Relaxed structures from a DFT study of these cases:
- tricarbonyl(trimethylenemethane)ruthenium adsorbed on a full inhibitor layer of butyltrihydroxysilane (bound by Si(nBu)(OH)3 → SiC4H11O3* + ½ H2; 5.1 per nm²) on bare Ru(0001)
- the reaction Ru(tmm)(CO)3 → C7H5O3Ru* + H* (by C-H scission; Ru(tmm)(CO)3 = tricarbonyl(trimethylenemethane)ruthenium) at a full inhibitor layer of butyltrihydroxysilane (bound by Si(nBu)(OH)3 → SiC4H11O3* + ½ H2; 5.1 per nm²) on bare Ru(0001)
- the reaction [C4H12O3Si]* + Ru(tmm)(CO)3 → [C4H12O3Si]Ru(tmm)(CO)2* + CO (Ru(tmm)(CO)3 = tricarbonyl(trimethylenemethane)ruthenium) at a full inhibitor layer of butyltrihydroxysilane (bound by Si(nBu)(OH)3 → SiC4H11O3* + ½ H2; 5.1 per nm²) on bare Ru(0001)
- the reaction Ru(tmm)(CO)3 → Ru(tmm)(CO)2* + CO* (Ru(tmm)(CO)3 = tricarbonyl(trimethylenemethane)ruthenium) at a full inhibitor layer of butyltrihydroxysilane (bound by Si(nBu)(OH)3 → SiC4H11O3* + ½ H2; 5.1 per nm²) on bare Ru(0001)
- tricarbonyl(trimethylenemethane)ruthenium adsorbed on a full inhibitor layer of butyltrihydroxysilane (bound by Si(nBu)(OH)3 → SiC4H11O3* + ½ H2; 5.1 per nm²), less one molecule per cell, on bare Ru(0001)
- the reaction Ru(tmm)(CO)3 → Ru(tmm)(CO)2* + CO* (Ru(tmm)(CO)3 = tricarbonyl(trimethylenemethane)ruthenium) at a full inhibitor layer of butyltrihydroxysilane (bound by Si(nBu)(OH)3 → SiC4H11O3* + ½ H2; 5.1 per nm²), less one molecule per cell, on bare Ru(0001)
- the reaction Ru(tmm)(CO)3 → C7H5O3Ru* + H* (by C-H scission; Ru(tmm)(CO)3 = tricarbonyl(trimethylenemethane)ruthenium) at a full inhibitor layer of butyltrihydroxysilane (bound by Si(nBu)(OH)3 → SiC4H11O3* + ½ H2; 5.1 per nm²), less one molecule per cell, on bare Ru(0001)
- the reaction [C4H10O3Si]* + Ru(tmm)(CO)3 → [C4H10O3Si]Ru(tmm)(CO)2* + CO (Ru(tmm)(CO)3 = tricarbonyl(trimethylenemethane)ruthenium) at a full inhibitor layer of butyltrihydroxysilane (bound by Si(nBu)(OH)3 → SiC4H11O3* + ½ H2; 5.1 per nm²), less one molecule per cell, on bare Ru(0001)

They can include metastable forms and reference structures, such as a clean host or a free molecule. Learned potentials proposed many of the starting structures, and made any amorphous part.

A slab (C35H83O24Ru101Si7), relaxed in r2SCAN+rVV10 with the first 50 atoms held:
250
Lattice="13.485 0 0 -6.7425 11.6784 0 0 0 32.5" pbc="T T F"
Ru 0 1.557 6
Ru 2.697 1.557 6
Ru 5.394 1.557 6
Ru 8.091 1.557 6
Ru 10.788 1.557 6
Ru -1.349 3.893 6
Ru 1.348 3.893 6
Ru 4.045 3.893 6
Ru 6.742 3.893 6
Ru 9.439 3.893 6
Ru -2.697 6.229 6
Ru 0 6.229 6
Ru 2.697 6.229 6
Ru 5.394 6.229 6
Ru 8.091 6.229 6
Ru -4.046 8.564 6
Ru -1.349 8.564 6
Ru 1.348 8.564 6
Ru 4.045 8.564 6
Ru 6.742 8.564 6
Ru -5.394 10.9 6
Ru -2.697 10.9 6
Ru 0 10.9 6
Ru 2.697 10.9 6
Ru 5.394 10.9 6
Ru 1.348 0.779 8.126
Ru 4.045 0.779 8.126
Ru 6.742 0.779 8.126
Ru 9.439 0.779 8.126
Ru 12.136 0.779 8.126
Ru 0 3.114 8.126
Ru 2.697 3.114 8.126
Ru 5.394 3.114 8.126
Ru 8.091 3.114 8.126
Ru 10.788 3.114 8.126
Ru -1.349 5.45 8.126
Ru 1.348 5.45 8.126
Ru 4.045 5.45 8.126
Ru 6.742 5.45 8.126
Ru 9.439 5.45 8.126
Ru -2.697 7.786 8.126
Ru 0 7.786 8.126
Ru 2.697 7.786 8.126
Ru 5.394 7.786 8.126
Ru 8.091 7.786 8.126
Ru -4.046 10.121 8.126
Ru -1.349 10.121 8.126
Ru 1.348 10.121 8.126
Ru 4.045 10.121 8.126
Ru 6.742 10.121 8.126
Ru 8.087 1.562 10.247
Ru 10.781 1.557 10.214
Ru 1.344 3.87 10.25
Ru 4.041 3.886 10.246
Ru -2.698 6.226 10.249
Ru 2.696 6.231 10.241
Ru 5.396 6.227 10.234
Ru 4.045 8.571 10.248
Ru 0.006 10.895 10.242
Ru 2.71 10.895 10.248
Ru 5.411 10.894 10.24
Ru 2.691 1.515 10.255
Ru 0.027 1.55 10.261
Ru 5.381 1.555 10.262
Ru -1.351 3.895 10.255
Ru 6.738 3.887 10.257
Ru 9.431 3.903 10.251
Ru 0.003 6.225 10.259
Ru 8.086 6.238 10.262
Ru -4.053 8.574 10.266
Ru -1.336 8.564 10.257
Ru 1.354 8.558 10.259
Ru 6.753 8.568 10.262
Ru -5.39 10.926 10.275
Ru -2.702 10.902 10.282
Ru 4.042 5.442 12.234
Ru 6.751 0.776 12.26
Ru 9.46 0.779 12.26
Ru 12.157 0.787 12.267
Ru -0.027 3.148 12.316
Ru 2.686 3.086 12.276
Ru 5.365 3.114 12.295
Ru 8.095 3.121 12.287
Ru 10.777 3.1 12.262
Ru 1.383 5.421 12.272
Ru 6.708 5.434 12.29
Ru -1.363 5.464 12.285
Ru 9.42 5.471 12.292
Ru -2.69 7.786 12.258
Ru 0.031 7.762 12.306
Ru 2.722 7.77 12.29
Ru 5.391 7.758 12.253
Ru 8.077 7.802 12.315
Ru -4.015 10.129 12.339
Ru -1.299 10.109 12.288
Ru 1.374 10.113 12.274
Ru 4.056 10.133 12.311
Ru 6.751 10.128 12.333
Ru 4.044 0.746 12.351
Ru 1.303 0.845 12.748
C -0.395 0.795 13.968
O -1.079 9.972 14.343
O 6.829 0.896 14.399
O 2.555 2.843 14.353
O 5.32 3.15 14.423
O 10.704 3.067 14.359
O -1.498 5.567 14.42
O 2.918 7.641 14.383
O 5.338 7.61 14.354
O -2.6 7.703 14.365
O 1.41 10.152 14.433
O 4.05 10.185 14.436
O 9.461 0.771 14.454
C 1.914 1.765 14.504
O -0.239 3.4 14.537
O 6.548 5.22 14.482
O 1.667 5.263 14.492
O 9.176 5.659 14.535
O 8.017 7.869 14.487
O -3.735 9.899 14.517
O 6.523 9.94 14.52
O 4.334 0.683 14.628
H 7.702 1.296 14.587
H 9.341 3.133 14.557
O 8.285 3.233 14.552
H 5.902 4.369 14.552
H 8.884 6.637 14.617
H -2.205 6.772 14.577
H 4.326 7.708 14.567
H 0.407 10.159 14.642
H 5.557 10.246 14.627
H 10.201 1.389 14.661
H 0.49 4.019 14.727
H 2.327 4.56 14.664
H -4.461 9.231 14.659
H -0.361 6.647 14.773
O 0.311 7.387 14.786
Si -1.691 4.067 15.016
Si -2.293 9.185 15.024
H 3.485 0.664 15.134
Si 5.544 1.703 15.086
Si 7.958 4.737 15.147
Si 6.6 8.385 15.072
Si 2.753 10.87 15.06
O 12.925 0.817 15.171
Si 1.81 6.809 15.16
Ru 1.319 1.101 16.341
C -4.975 11.009 16.601
H 1.557 3.915 16.755
C -2.164 4.175 16.805
H 10.455 4.845 16.8
C -2.044 8.96 16.843
C 5.974 1.751 16.886
H 7.018 2.092 16.935
C 2.24 6.508 16.947
C 6.371 8.286 16.909
C 2.648 11.104 16.899
H 10.005 2.479 17.041
C 7.9 4.787 17.005
H 2.785 5.552 16.953
H -0.962 8.846 16.991
H 8.717 0.279 17.059
H 5.764 4.339 17.092
H 5.669 7.466 17.073
H -3.795 7.696 17.075
O -4.723 9.986 17.1
H 3.456 2.631 17.224
C 0.926 3.138 17.165
H 6.203 10.454 17.173
H 3.636 11.459 17.219
H 11.684 2.082 17.284
H -0.105 3.389 17.324
H 8.519 5.624 17.347
H -2.269 6.854 17.266
H 2.977 7.239 17.291
H -0.226 11.364 17.281
H 4.821 0.037 17.449
H 5.397 2.514 17.4
H 8.415 3.889 17.366
H -1.422 4.711 17.402
H 7.322 7.978 17.356
H -2.323 9.879 17.353
C 10.936 2.858 17.483
H 0.238 5.87 17.47
C -2.787 7.79 17.495
H 4.75 9.55 17.525
H 1.165 9.667 17.546
C 5.815 0.441 17.648
H 2.797 9.053 17.55
C 5.837 9.533 17.632
C 2.852 1.841 17.657
C 6.519 4.877 17.671
H 6.189 5.912 17.668
C 2.202 9.938 17.782
C 1.066 6.425 17.927
C 1.523 2.205 18.057
H 0.675 7.432 18.112
H 3.383 1.114 18.259
C 0.702 1.147 18.532
H -0.351 1.331 18.706
C 10.756 3.037 18.986
H 1.748 4.73 19.04
C -2.894 7.968 19.005
H 1.151 0.356 19.12
H 6.9 3.353 19.142
C 6.521 4.38 19.111
C 6.194 9.538 19.117
C 5.98 0.632 19.152
H 4.42 3.831 19.196
H 10.046 3.852 19.162
C 1.424 5.753 19.247
H -3.365 8.937 19.2
H 7.281 9.624 19.213
H 9.3 1.477 19.295
H 8.769 6.848 19.327
C 2.336 10.243 19.27
H 7.013 0.929 19.366
H -1.775 3.363 19.416
H -1.884 8.025 19.43
H 10.962 0.952 19.54
H 5.357 1.474 19.471
H -3.243 5.891 19.513
H 6.231 7.402 19.514
H 3.378 10.51 19.475
H 1.746 11.132 19.507
H -0.634 10.187 19.553
H 5.772 10.436 19.583
C 10.27 1.785 19.69
C 5.139 4.447 19.746
H 7.231 4.98 19.693
H 4.757 5.471 19.744
H 2.285 6.258 19.695
C -3.686 6.872 19.696
H 4.643 8.14 19.71
H -0.618 5.264 19.77
C 5.714 8.299 19.862
H -2.214 10.882 19.874
C -1.14 11.07 19.945
H 2.542 8.222 20.017
H 0.885 8.807 20.014
C 0.258 5.734 20.224
C 1.922 9.102 20.183
H -0.032 6.744 20.521
H 10.16 1.939 20.766
H 5.15 4.097 20.78
H -3.728 7.022 20.776
H 5.89 8.381 20.936
H -0.885 11.164 21.002
H 0.501 5.176 21.13
H 2.019 9.381 21.234

A slab (C35H83O24Ru101Si7), relaxed in r2SCAN+rVV10 with the first 50 atoms held:
250
Lattice="13.485 0 0 -6.7425 11.6784 0 0 0 32.5" pbc="T T F"
Ru 0 1.557 6
Ru 2.697 1.557 6
Ru 5.394 1.557 6
Ru 8.091 1.557 6
Ru 10.788 1.557 6
Ru -1.349 3.893 6
Ru 1.348 3.893 6
Ru 4.045 3.893 6
Ru 6.742 3.893 6
Ru 9.439 3.893 6
Ru -2.697 6.229 6
Ru 0 6.229 6
Ru 2.697 6.229 6
Ru 5.394 6.229 6
Ru 8.091 6.229 6
Ru -4.046 8.564 6
Ru -1.349 8.564 6
Ru 1.348 8.564 6
Ru 4.045 8.564 6
Ru 6.742 8.564 6
Ru -5.394 10.9 6
Ru -2.697 10.9 6
Ru 0 10.9 6
Ru 2.697 10.9 6
Ru 5.394 10.9 6
Ru 1.348 0.779 8.126
Ru 4.045 0.779 8.126
Ru 6.742 0.779 8.126
Ru 9.439 0.779 8.126
Ru 12.136 0.779 8.126
Ru 0 3.114 8.126
Ru 2.697 3.114 8.126
Ru 5.394 3.114 8.126
Ru 8.091 3.114 8.126
Ru 10.788 3.114 8.126
Ru -1.349 5.45 8.126
Ru 1.348 5.45 8.126
Ru 4.045 5.45 8.126
Ru 6.742 5.45 8.126
Ru 9.439 5.45 8.126
Ru -2.697 7.786 8.126
Ru 0 7.786 8.126
Ru 2.697 7.786 8.126
Ru 5.394 7.786 8.126
Ru 8.091 7.786 8.126
Ru -4.046 10.121 8.126
Ru -1.349 10.121 8.126
Ru 1.348 10.121 8.126
Ru 4.045 10.121 8.126
Ru 6.742 10.121 8.126
Ru 10.786 1.558 10.229
Ru 1.344 3.88 10.247
Ru 4.041 3.89 10.248
Ru -2.7 6.226 10.247
Ru 2.695 6.233 10.235
Ru 5.396 6.227 10.232
Ru 4.047 8.577 10.247
Ru 0.01 10.897 10.241
Ru 5.408 10.9 10.247
Ru 2.679 1.527 10.293
Ru 0.027 1.55 10.257
Ru 5.381 1.558 10.259
Ru 8.09 1.563 10.251
Ru -1.353 3.882 10.259
Ru 6.74 3.888 10.256
Ru 9.436 3.898 10.259
Ru -0.001 6.229 10.251
Ru 8.085 6.237 10.263
Ru -4.046 8.566 10.264
Ru -1.339 8.557 10.255
Ru 1.353 8.566 10.263
Ru 6.756 8.573 10.257
Ru -5.4 10.915 10.253
Ru -2.706 10.903 10.268
Ru 2.712 10.899 10.258
Ru 4.03 5.448 12.239
Ru 5.4 7.768 12.245
Ru 4.053 0.756 12.332
Ru 6.749 0.781 12.257
Ru 9.446 0.783 12.272
Ru -0.01 3.13 12.311
Ru 2.687 3.114 12.288
Ru 5.365 3.119 12.291
Ru 8.089 3.125 12.293
Ru 10.77 3.106 12.281
Ru 1.362 5.434 12.253
Ru 6.705 5.44 12.284
Ru -1.358 5.458 12.271
Ru 9.416 5.473 12.292
Ru -2.676 7.775 12.272
Ru 0.033 7.767 12.309
Ru 2.731 7.76 12.276
Ru 8.084 7.805 12.312
Ru -4.016 10.125 12.321
Ru -1.319 10.119 12.257
Ru 1.362 10.124 12.299
Ru 4.052 10.124 12.314
Ru 6.749 10.139 12.319
Ru 12.145 0.791 12.4
Ru 1.384 0.815 12.543
C 12.414 0.826 14.184
C 1.798 1.667 14.344
O 2.438 2.749 14.328
O 2.99 7.48 14.344
O 5.368 7.633 14.33
O 6.783 0.891 14.389
O 10.655 3.103 14.394
O 5.298 3.178 14.419
O 1.47 5.358 14.382
O -1.505 5.563 14.399
O -2.518 7.679 14.358
O -1.2 10.067 14.38
O 4.027 10.147 14.438
O 9.383 0.742 14.47
H 5.877 4.392 14.54
O 6.526 5.246 14.466
O 9.176 5.658 14.543
H -1.993 6.546 14.545
H 4.334 7.626 14.545
O 8.033 7.909 14.49
O -3.757 9.889 14.513
O 6.505 9.982 14.513
O 1.342 10.142 14.455
O 4.305 0.725 14.631
H 7.696 1.176 14.607
H 9.298 3.154 14.573
O 8.242 3.252 14.562
H 8.943 6.639 14.63
H -4.491 9.208 14.613
H -0.246 10.226 14.643
H 5.511 10.22 14.599
H 10.088 1.38 14.711
O -0.247 3.497 14.675
H 0.795 4.677 14.652
O 0.427 7.762 14.723
H 0.791 8.703 14.7
Si -2.365 9.124 15.046
Si 2.701 10.81 15.042
H 3.451 0.714 15.115
Si 5.529 1.734 15.08
Si -1.756 4.104 15.068
Si 7.927 4.763 15.141
Si 1.742 6.816 15.095
Si 6.606 8.419 15.058
O 12.577 0.84 15.362
H 0.2 2.912 15.361
Ru 1.178 1.051 16.276
C -5.081 10.977 16.539
H 1.52 3.884 16.714
C 5.966 1.776 16.881
H 6.999 2.147 16.933
C -2.224 4.222 16.857
H 10.407 4.905 16.871
H 2.667 5.527 16.861
C 2.137 6.49 16.882
C 6.349 8.295 16.892
C -2.097 8.972 16.866
C 2.643 11.06 16.89
H 8.729 0.249 17.049
H 3.397 2.522 16.96
H 5.717 4.344 17.047
C 7.845 4.831 17
H 5.644 7.47 17.02
H -1.013 8.899 17.027
H 9.954 2.511 17.054
C 0.889 3.112 17.139
H -3.806 7.658 17.118
O -4.786 9.974 17.05
H 2.892 7.205 17.222
H 6.147 10.455 17.186
H 3.639 11.398 17.204
H 8.442 5.683 17.344
H -2.253 6.874 17.331
H -2.414 9.895 17.348
H -0.129 11.429 17.338
C 2.817 1.746 17.448
H 11.624 2.134 17.366
H 5.365 2.522 17.395
H 8.373 3.946 17.375
H 0.144 5.865 17.438
H 7.289 7.977 17.356
H -1.848 11.667 17.395
C 10.862 2.904 17.529
H -0.091 3.429 17.457
H -1.464 4.735 17.451
C -2.804 7.794 17.541
H 4.705 9.528 17.501
H 1.145 9.632 17.518
C 5.842 0.463 17.649
C 6.452 4.893 17.641
H 6.101 5.922 17.633
H 2.777 9.024 17.598
C 5.789 9.522 17.626
C 2.172 9.914 17.784
C 0.98 6.421 17.878
H 3.375 0.997 17.994
C 1.536 2.137 17.964
H 0.592 7.429 18.06
C 0.729 1.112 18.515
H -0.307 1.322 18.757
C 10.624 3.079 19.024
H 1.699 4.746 19.004
C -2.925 7.995 19.047
H 1.194 0.299 19.059
H 6.84 3.378 19.119
H 4.341 3.813 19.096
C 6.434 4.395 19.08
C 6.12 9.513 19.117
C 5.899 0.68 19.158
H 9.879 3.867 19.179
C 1.362 5.767 19.201
H -3.45 8.94 19.224
H 7.206 9.598 19.234
H 9.221 1.461 19.274
C 2.243 10.253 19.269
H 6.904 1.015 19.439
H 5.228 1.506 19.419
H 8.807 6.771 19.379
H -1.935 3.438 19.488
H 6.156 7.373 19.49
H -1.922 8.116 19.472
H 3.272 10.543 19.509
H 1.63 11.137 19.46
H 10.892 1 19.569
H -3.151 5.911 19.593
H 2.223 6.291 19.627
H -0.671 10.25 19.624
H 5.688 10.405 19.584
C 10.164 1.804 19.705
C 5.036 4.424 19.681
H 7.113 5.012 19.68
H 4.638 5.442 19.694
H 4.561 8.104 19.65
H -0.656 5.236 19.775
C -3.655 6.866 19.754
C 5.627 8.264 19.835
H -2.295 10.894 19.803
H 0.801 8.783 19.957
C -1.237 11.123 19.95
H 2.474 8.266 20.102
C 0.213 5.746 20.198
C 1.81 9.126 20.191
H -0.102 6.757 20.465
H 5.026 4.047 20.706
H 10.013 1.943 20.777
H -3.713 7.034 20.831
H 5.772 8.334 20.915
H -1.068 11.254 21.021
H 0.486 5.228 21.119
H 1.818 9.443 21.236

A slab (C28H77O21Ru100Si7), relaxed in r2SCAN+rVV10 with the first 50 atoms held:
233
Lattice="13.485 0 0 -6.7425 11.6784 0 0 0 30" pbc="T T F"
Ru 0 1.557 6
Ru 2.697 1.557 6
Ru 5.394 1.557 6
Ru 8.091 1.557 6
Ru 10.788 1.557 6
Ru -1.349 3.893 6
Ru 1.348 3.893 6
Ru 4.045 3.893 6
Ru 6.742 3.893 6
Ru 9.439 3.893 6
Ru -2.697 6.229 6
Ru 0 6.229 6
Ru 2.697 6.229 6
Ru 5.394 6.229 6
Ru 8.091 6.229 6
Ru -4.046 8.564 6
Ru -1.349 8.564 6
Ru 1.348 8.564 6
Ru 4.045 8.564 6
Ru 6.742 8.564 6
Ru -5.394 10.9 6
Ru -2.697 10.9 6
Ru 0 10.9 6
Ru 2.697 10.9 6
Ru 5.394 10.9 6
Ru 1.348 0.779 8.126
Ru 4.045 0.779 8.126
Ru 6.742 0.779 8.126
Ru 9.439 0.779 8.126
Ru 12.136 0.779 8.126
Ru 0 3.114 8.126
Ru 2.697 3.114 8.126
Ru 5.394 3.114 8.126
Ru 8.091 3.114 8.126
Ru 10.788 3.114 8.126
Ru -1.349 5.45 8.126
Ru 1.348 5.45 8.126
Ru 4.045 5.45 8.126
Ru 6.742 5.45 8.126
Ru 9.439 5.45 8.126
Ru -2.697 7.786 8.126
Ru 0 7.786 8.126
Ru 2.697 7.786 8.126
Ru 5.394 7.786 8.126
Ru 8.091 7.786 8.126
Ru -4.046 10.121 8.126
Ru -1.349 10.121 8.126
Ru 1.348 10.121 8.126
Ru 4.045 10.121 8.126
Ru 6.742 10.121 8.126
Ru 0.002 1.551 10.246
Ru -1.351 3.893 10.248
Ru 1.351 3.882 10.235
Ru 4.046 3.894 10.231
Ru 2.694 6.235 10.246
Ru 5.395 6.232 10.238
Ru 2.698 1.551 10.251
Ru 5.388 1.559 10.259
Ru 8.084 1.565 10.263
Ru 10.788 1.56 10.25
Ru 6.744 3.891 10.257
Ru 9.445 3.891 10.266
Ru -2.689 6.224 10.262
Ru -0.001 6.225 10.267
Ru 8.095 6.24 10.264
Ru -4.04 8.561 10.279
Ru -1.341 8.556 10.271
Ru 1.352 8.565 10.277
Ru 4.047 8.573 10.258
Ru 6.754 8.566 10.261
Ru -5.382 10.896 10.254
Ru -2.699 10.901 10.268
Ru 0.006 10.902 10.26
Ru 2.695 10.896 10.263
Ru 5.391 10.9 10.253
Ru 4.024 5.437 12.244
Ru 1.325 0.81 12.283
Ru 4.018 0.787 12.311
Ru 6.723 0.793 12.292
Ru 9.431 0.79 12.279
Ru 12.175 0.798 12.263
Ru 0.032 3.059 12.263
Ru 2.669 3.094 12.261
Ru 5.351 3.137 12.287
Ru 8.096 3.13 12.305
Ru 10.818 3.087 12.318
Ru -1.33 5.421 12.309
Ru 1.362 5.399 12.271
Ru 6.72 5.452 12.272
Ru 9.438 5.464 12.291
Ru -2.665 7.759 12.311
Ru 0.029 7.762 12.324
Ru 2.73 7.76 12.303
Ru 5.396 7.774 12.279
Ru 8.08 7.806 12.334
Ru -4.028 10.135 12.327
Ru -1.337 10.121 12.278
Ru 1.349 10.127 12.316
Ru 4.042 10.14 12.308
Ru 6.742 10.165 12.299
O 5.204 3.309 14.42
O 1.49 5.295 14.421
O 6.594 5.308 14.419
O 2.968 7.478 14.404
O -2.555 7.647 14.449
O 5.372 7.744 14.437
O -1.29 10.104 14.427
O 4.038 10.277 14.426
O 9.328 0.794 14.474
O 6.619 0.974 14.524
O 10.779 2.985 14.481
H 5.918 4.496 14.52
O -1.37 5.399 14.52
O 9.331 5.623 14.515
O 7.989 7.993 14.496
O 1.319 10.155 14.473
O 6.508 10.169 14.463
O 4.079 0.885 14.622
O 8.276 3.323 14.636
H 4.355 7.721 14.632
H -4.582 9.181 14.59
O -3.861 9.913 14.552
H 5.52 10.422 14.551
H 3.172 1.2 14.748
H 7.518 1.304 14.722
H 10.056 1.427 14.693
H 0.059 2.52 14.687
H 9.288 3.161 14.654
H -1.825 6.287 14.691
H 9.58 6.568 14.682
O 0.394 7.744 14.663
H 0.762 8.686 14.665
H -0.34 10.225 14.694
H 0.922 4.586 14.806
Si 2.67 10.866 15.025
Si 5.337 1.866 15.1
Si 8 4.884 15.126
Si 1.698 6.795 15.095
Si 6.613 8.611 15.057
Si -2.473 9.14 15.057
O -0.122 3.281 15.281
Si -1.652 3.936 15.251
C 5.486 2.002 16.946
H 5.68 4.56 16.873
C 1.883 6.471 16.916
C 6.557 8.82 16.911
C -2.325 9.123 16.902
H 6.739 10.977 16.927
C 2.635 11.076 16.878
C -2.167 4.167 17.019
C 7.794 5.065 16.962
H 2.299 5.454 16.956
H 5.984 6.251 17.048
H -5.216 10.146 16.965
H 8.558 0.106 17.077
H 6.476 2.442 17.138
H 10.569 4.964 17.082
H 9.899 2.53 17.165
H -0.251 6.184 17.227
H 5.505 8.821 17.222
H -1.263 9.049 17.17
H 3.55 11.602 17.181
H 4.765 2.748 17.3
H 8.406 5.895 17.33
H -2.717 7.045 17.34
H 2.661 7.113 17.338
H -4.159 8.039 17.277
H -2.656 10.098 17.267
H 8.195 4.167 17.448
C 6.331 5.271 17.385
H 7.02 7.965 17.415
H 1.557 9.285 17.408
C 7.25 10.114 17.369
H -0.787 11.602 17.361
H -1.301 4.524 17.583
C -3.115 8.028 17.617
H 3.292 9.159 17.613
H 4.296 0.378 17.692
H 11.525 2.107 17.658
C 10.777 2.909 17.705
C 2.441 9.838 17.747
C 5.331 0.728 17.77
C 0.625 6.527 17.788
H 0.403 7.567 18.048
H 0.855 4.64 18.776
H 4.008 4.701 18.823
C 6.133 5.14 18.889
C 7.299 10.281 18.886
H 4.383 6.409 19.023
H 5.388 11.276 19.047
C 0.777 5.697 19.061
C -3.077 8.189 19.131
H -5.574 11.158 19.126
C 5.68 0.938 19.24
C 10.401 3.172 19.16
H 9.662 3.98 19.189
H 6.441 4.135 19.204
C 2.298 10.173 19.228
H 6.736 1.223 19.314
H 8.993 1.538 19.335
C 4.694 5.4 19.31
H 7.806 9.419 19.331
H 6.803 5.836 19.405
H -3.431 9.193 19.385
H 5.312 9.545 19.373
H 1.438 10.84 19.357
H 1.731 5.95 19.536
H -2.034 8.147 19.464
C 5.921 10.441 19.511
H 3.173 10.746 19.542
H 5.11 1.794 19.623
H -1.328 5.725 19.584
H 9.903 6.137 19.623
H 8.525 7.232 19.598
H 11.281 3.548 19.692
H -0.829 10.508 19.698
H 10.601 1.163 19.939
C 9.849 1.951 19.874
C -3.904 7.151 19.871
H 1.225 8.407 19.893
H 2.978 8.26 19.994
C -0.357 5.886 20.056
C 2.141 8.953 20.123
H -2.404 11.165 20.124
C -1.336 11.39 20.098
H 4.561 5.303 20.389
H -0.359 6.899 20.465
H 5.981 10.635 20.583
H 9.526 2.187 20.89
H -0.276 5.192 20.896
H -3.832 7.269 20.954
H -0.999 11.533 21.126
H 2.103 9.233 21.178
